Simulation summary

Compound; Space group; System; Method; Remark; Electron affinity [eV]
rhombohedral GeSb₂Se₂Te₂; No. 160; 2D form, 2-layer; PW91; doubtful; 5.62
CrPS4; C2/m; sheet, 1 layer; LDA; -; 5.10